{"formula": "La in place of Hf at the 180° domain wall on (010) in polar orthorhombic (Pca21) Hf0.5Zr0.5O2", "case": "with the tetragonal pattern reversed and the polar layers in register, which is locally Pbca, cations ordered in planes that alternate along c, charge -1, defect at (0, 0, 0) of the non-polar parent's cell, one defect per 53 Å² of wall", "xc": "LDA on r2SCAN+rVV10 geometries", "remark": "not checked against measurements; uncorrected for its images' field, which can attract the wall", "trapping energy of the defect at the domain wall, positive if attractive [eV]": 0.067, "defect energy offset between the two domains, magnitude [eV]": 0.001}
{"formula": "gaseous TaCl2(OMe)", "case": "name: dichloro(methoxo)tantalum", "xc": "ωB97M-V//ωB97X-D3(BJ)", "remark": "spin-contaminated", "multiplicity of the most stable spin state": 1}
{"formula": "gallium monoarsenide (GaAs)", "sg": "F-43m", "case": "V_Ga defect at the 90° Shockley partial with As core, Burgers vector 1/6⟨112⟩, line along ⟨110⟩, glide plane (111), core structure: glide set, with the double-period reconstruction, one defect per 16.0 Å of line", "xc": "dielectric-dependent r2SCAN hybrid on r2SCAN geometries", "remark": "the same calculation in r2SCAN missed its lab check in Si; includes the potential of a charged line, which depends on the cell", "dislocation binding energy with the Fermi level at the middle of the band gap, positive if attractive, defect charge -2 in the bulk and -3 at the dislocation core [eV]": 1.94}
{"formula": "O at the coincidence interface of Mo(110) with Ti-terminated TiN(111)", "case": "one solute atom per 0.98 nm², matched at 14:13 surface cells, rotated by 0.8°, TiN strained by 0.2% and -2.7%", "xc": "DFT (r2SCAN)", "remark": "not checked against measurements; an idealized interface, with no sites tried inside the TiN", "segregation energy at the most stable site, relative to an interstitial site in bulk Mo (negative = favorable segregation) [eV]": -3.33}
{"formula": "α-cobalt metal", "case": "Pt on a lattice site", "xc": "DFT (PBEsol)", "m_loc (solute) [μ_B]": 0.4, "ΔM_tot (defective minus pristine cell) [μ_B]": -1.1}
{"formula": "gaseous TeH", "case": "name: tellurium monohydride", "xc": "ωB97M-V//ωB97X-D3(BJ)", "AEA [eV]": 1.97}
{"formula": "CCHCHCC on Ru(0001)", "xc": "r2SCAN+rVV10//rev-vdW-DF2", "remark": "the same calculation in rev-vdW-DF2 missed its lab check", "formation energy with CH4(g) and H2(g) as reference states [eV]": 5.63}
{"formula": "CuAl2", "sg": "I4/mcm", "case": "dissolved Ru, rich limits set by the pure elements or spontaneous vacancies, ignoring other compounds", "xc": "RPBE on r2SCAN geometries", "remark": "the same calculation in r2SCAN missed its lab check; this route is in doubt", "Q (V_Al mechanism, equilibrium, Cu-rich, from the most stable site) [eV]": 2.58, "Al-rich equilibrium activation enthalpy of diffusion via V_Al, with its most stable site as the zero of energy [eV]": 3.48}